crystal  space group  system  functional  remark  result
YScMn2O6  P-3m1, no. 164  -  PET-OMat-S (machine-learned potential)  -  Hill-averaged shear modulus G_H 68.00 GPa; Hill Young's modulus E_H 178.9 GPa; elastic modulus C11 232.4 GPa; elastic modulus C12 125.4 GPa; elastic modulus C13 123.1 GPa; elastic modulus C33 246.8 GPa
Co2Pd  P-3m1, no. 164  biaxial ε_∥ = +1.5%, (0001) plane  DFT (LDA)  -  net spin moment 1.2 μB per atom
Sr2ZnN2  I4/mmm, no. 139  biaxial ε_∥ = -2%, (100) plane  DFT-PBEsol  -  minimum optical phonon frequency ω_min at the Γ point (imaginary modes negative) 104.4 cm^-1
Ti3Ta3C4N2  P4mm, no. 99  applied [110]–[001] shear of +1.2%  DFT-PBEsol  -  average DOS within approximately ±0.4 eV of the Fermi level 0.358 states/eV per atom
Si7C3Ge4  R3m, no. 160  biaxial ε_∥ = -2%, (0001) plane  DFT-PBE  doubtful  energy difference ΔE with respect to the unstrained lattice 5.763 meV/atom
Ga5AlP6  P31m, no. 157  -  DFT (LDA)  -  mean atomic volume 20 A^3/atom
GeF4 (germanium tetrafluoride)  I4/mmm, no. 139  at 2 GPa  RPBE+D3  -  conduction-band effective mass 0.65 m₀
NdSe (neodymium monoselenide)  Fm-3m, no. 225  same cell size and shape as NdTe  LDA (VWN)  doubtful  average DOS within approximately ±0.2 eV of the Fermi level 8.506 states/eV per atom
ZnAl2SnO6  P-3m1  -  MACE-MPA-0+D3(BJ) (machine-learned potential)  -  heat of formation -2.3 eV atom⁻¹
Ti4CN2  I4/mmm  -  SevenNet-0 (machine-learned potential)  -  Hill-averaged shear modulus G_H 161.6 GPa; Hill Young's modulus E_H 402.1 GPa; elastic modulus C11 573.7 GPa; elastic modulus C12 118.8 GPa; elastic modulus C13 117.1 GPa; elastic modulus C33 510.9 GPa
SnCSi2O8  C2, no. 5  biaxial ε_∥ = +1.5%, (010) plane  PBE+D3(BJ)  -  calculated energy band gap 2.9 eV
MoNi2Sn  Fm-3m, no. 225  -  DFT-PBEsol  -  mean atomic volume 14 A^3/atom